LaLuAl2O6 (R32), biaxially strained by +2.4% in the (0001) plane / DFT-PBE / average electron effective mass 2.43 mₑ
Li4TeSeO8 (Amm2), biaxially strained by +1.5% in the (001) plane / DFT-PBEsol / average electron effective mass 0.70 mₑ
γ-Ca2SiO4 (Pnma) / DFT-PBEsol / average electron effective mass 0.54 mₑ
Cu4In3AlO8 (C2/m), +0.75% biaxial strain in the (001) plane / DFT-PBEsol / average electron effective mass 0.50 mₑ